1. amorphous InGaZnO_x (In/Ga/Zn molar ratio 3/2/1), Ga atom (bonded to 5 O; 3.98 Å from the defect) at an O vacancy holding one H (charge +1; as H on metal; the missing O was bonded to 2 In, 1 Ga and 1 Zn; nearest metals Ga at 1.8 Å, Zn at 2.1 Å, In at 2.2 Å, In at 2.5 Å and In at 3.4 Å): LAK on r2SCAN geometries (remark: such values missed their lab check; a learned potential made the glass) gallium-71 quadrupolar coupling C_Q -13.6 MHz
2. amorphous InGaZnO_x (In/Ga/Zn molar ratio 2/3/1), Ga atom (bonded to 4 O; to 5 O without the defect; 2.77 Å from the defect) at interstitial H (charge -1; as a hydroxyl; nearest metals In at 2.6 Å, Ga at 2.6 Å, In at 2.7 Å, Ga at 2.8 Å and In at 2.8 Å): DFT (r2SCAN) (remark: such values missed their lab check; a learned potential made the glass; metals trap two of the electrons, and in HSE06 such forms are almost never as stable as charge +1; includes a lasting rearrangement of the glass) gallium-71 quadrupolar coupling C_Q 26.0 MHz, ηQ 0.63
3. amorphous oxide of Ga and Zn in the atomic ratio 1:2, Ga atom (bonded to 4 O; 2.46 Å from the defect) at an O vacancy holding two H (charge +2; as one H on metal and a hydroxyl; the missing O was bonded to 2 Ga and 1 Zn; nearest metals Ga at 1.9 Å, Ga at 1.9 Å, Ga at 2.9 Å, Zn at 3.0 Å and Zn at 3.3 Å): HSE06 on r2SCAN geometries (remark: such values missed their lab check; a learned potential made the glass) gallium-71 quadrupolar coupling C_Q -12.8 MHz
4. amorphous InGaZnO_x (In/Ga/Zn molar ratio 1/2/1), Ga atom (bonded to 5 O at 1.86 to 2.11 Å), quenched, defect-free, sample ID 7: HSE06 on r2SCAN geometries (remark: such values missed their lab check; a learned potential made the glass) gallium-71 quadrupolar coupling C_Q -21.6 MHz
5. amorphous oxide of Ga and Zn in the atomic ratio 5:1, Ga atom (bonded to 4 O; 2.35 Å from the defect) at an O vacancy holding two H (charge +2; as one H on metal and a hydroxyl; the missing O was bonded to 3 Ga; nearest metals Ga at 1.8 Å, Ga at 1.8 Å, Ga at 2.5 Å, Ga at 3.3 Å and Ga at 3.4 Å): HSE06 on r2SCAN geometries (remark: such values missed their lab check; a learned potential made the glass) gallium-71 quadrupolar coupling C_Q 20.1 MHz
6. amorphous oxide of Ga and Zn in the atomic ratio 2:1, Ga atom (bonded to 4 O; 3.56 Å from the defect) at an O vacancy with one H 2.6 Å away (charge -1; as H on metal; the missing O was bonded to 3 Ga; the metals nearest to the vacant site are Ga at 1.4 Å, Ga at 1.6 Å, Ga at 2.2 Å, Ga at 3.4 Å and Zn at 3.4 Å): DFT (r2SCAN) (remark: such values missed their lab check; a learned potential made the glass; metals trap two of the electrons) gallium-71 quadrupolar coupling C_Q -8.9 MHz, ηQ 0.17
7. amorphous In-Ga oxide (In:Ga = 2:1), Ga atom (bonded to 5 O; 3.95 Å from the defect) at interstitial H (charge -1; as H on metal; nearest metals Ga at 1.7 Å, In at 1.9 Å, In at 2.9 Å, In at 3.2 Å and Ga at 3.6 Å): DFT (r2SCAN) (remark: such values missed their lab check; a learned potential made the glass; usually not the lowest form at this charge) gallium-71 quadrupolar coupling C_Q 10.5 MHz, ηQ 0.27
8. Ga2O3 (amorphous), Ga atom (bonded to 5 O; 2.98 Å from the defect) at an O vacancy (charge 0; the missing O was bonded to 3 Ga; nearest metals Ga at 1.4 Å, Ga at 1.8 Å, Ga at 2.2 Å, Ga at 2.8 Å and Ga at 3.0 Å): LAK on r2SCAN geometries (remark: such values missed their lab check; a learned potential made the glass) gallium-71 quadrupolar coupling C_Q 14.4 MHz
9. amorphous oxide of In and Ga in the atomic ratio 1:2, Ga atom (bonded to 5 O at 1.90 to 2.18 Å) (the higher in coupling of 2 such), quenched, defect-free, sample ID 4: DFT (r2SCAN) (remark: such values missed their lab check; a learned potential made the glass) gallium-71 quadrupolar coupling C_Q -10.9 MHz, ηQ 0.55
10. amorphous oxide of In and Ga in the atomic ratio 3:1, Ga atom (bonded to 4 O; 3.74 Å from the defect) at interstitial H (charge -1; as a hydroxyl; nearest metals In at 2.5 Å, In at 2.5 Å, In at 2.6 Å, In at 2.8 Å and In at 3.2 Å): DFT (r2SCAN) (remark: such values missed their lab check; a learned potential made the glass; metals trap two of the electrons, and in HSE06 such forms are almost never as stable as charge +1; includes a lasting rearrangement of the glass) gallium-71 quadrupolar coupling C_Q -17.2 MHz, ηQ 0.43
11. amorphous InGaZnO4 (cooled at 270 K/ps), Ga atom (bonded to 4 O; 3.21 Å from the defect) at interstitial H (charge +1; as a hydroxyl; nearest metals Zn at 2.6 Å, In at 2.6 Å, In at 2.7 Å, Zn at 2.9 Å and Ga at 3.2 Å): DFT (r2SCAN) (remark: such values missed their lab check; a learned potential made the glass; includes a lasting rearrangement of the glass) gallium-71 quadrupolar coupling C_Q 11.4 MHz, ηQ 0.26
12. amorphous oxide of Ga and Zn in the atomic ratio 1:1, Ga atom (bonded to 5 O at 1.83 to 2.12 Å), quenched, defect-free, sample ID 3: DFT (r2SCAN) (remark: such values missed their lab check; a learned potential made the glass) gallium-71 quadrupolar coupling C_Q 14.2 MHz, ηQ 0.42
13. amorphous Ga-Zn oxide (Ga:Zn = 1:5), Ga atom (bonded to 4 O; 3.54 Å from the defect) at an O vacancy (charge +2; the missing O was bonded to 4 Zn; nearest metals Zn at 2.0 Å, Zn at 2.2 Å, Zn at 2.6 Å, Zn at 2.9 Å and Zn at 3.3 Å): LAK on r2SCAN geometries (remark: such values missed their lab check; a learned potential made the glass) gallium-71 quadrupolar coupling C_Q -15.1 MHz
14. amorphous InGaZnO_x (In/Ga/Zn molar ratio 2/1/2), Ga atom (neighbours O at 1.84, 1.85, 1.86 and 1.98 Å; nearest metal In at 2.99 Å; 2.72 Å from the defect) at interstitial H (charge +1; as a hydroxyl; nearest metals In at 2.6 Å, In at 2.7 Å, Ga at 2.7 Å, In at 2.8 Å and In at 3.0 Å): DFT (r2SCAN) (remark: such values missed their lab check; a learned potential made the glass) gallium-71 quadrupolar coupling C_Q 32.5 MHz, ηQ 0.25
15. amorphous oxide of In and Ga in the atomic ratio 1:5, Ga atom (neighbours O at 1.85, 1.86 and 1.87 Å; H at 1.55 Å; nearest metal Ga at 3.04 Å; 1.55 Å from the defect) at an O vacancy holding one H (charge +1; as H on metal; the missing O was bonded to 3 Ga; nearest metals Ga at 1.9 Å, Ga at 2.1 Å, Ga at 2.4 Å, Ga at 3.4 Å and Ga at 3.6 Å): LAK on r2SCAN geometries (remark: such values missed their lab check; a learned potential made the glass; includes a lasting rearrangement of the glass) gallium-71 quadrupolar coupling C_Q -24.5 MHz, ηQ 0.77
16. amorphous InGaZnO_x (In/Ga/Zn molar ratio 1/4/1), Ga atom (bonded to 4 O; 3.68 Å from the defect) at an O vacancy holding one H (charge +1; as H on metal; the missing O was bonded to 1 In and 2 Ga; nearest metals Ga at 2.1 Å, In at 2.5 Å, Ga at 2.6 Å, Ga at 3.2 Å and Ga at 3.4 Å): HSE06 on r2SCAN geometries (remark: such values missed their lab check; a learned potential made the glass) gallium-71 quadrupolar coupling C_Q 21.0 MHz